With RPBE on r2SCAN+rVV10 geometries, we obtain for (001)-oriented polar orthorhombic Hf₀.₅Zr₀.₅O₂ (space group Pca2_1) between short-circuited (110)-oriented molybdenum electrodes (8 cation planes thick, ordered alloy, bcc Mo strained to fit the film, abrupt single-domain model, polarization counted from cubic fluorite, with 1 O removed for each outermost cation at its top interface) (remark: not checked against measurements; such voltages were far off in lab checks, mostly with the wrong sign) a built-in bias from the top-minus-bottom electron barrier difference at zero electric displacement of -0.59 V. Calculations on a short-circuited Pt(001)/PbTiO₃(001)/Pt(001) capacitor with a tetragonal P4mm film (16 cation planes thick, ending in TiO2 below and PbO above, fcc Pt strained to fit the film, abrupt single-domain model) with LDA on r2SCAN+rVV10 geometries (remark: not checked against measurements; a band edge is near the Fermi level in r2SCAN+rVV10, so carriers may spill into the film; such voltages were far off in lab checks, mostly with the wrong sign) yield a built-in bias from the top-minus-bottom electron barrier difference at zero electric displacement of 0.56 V.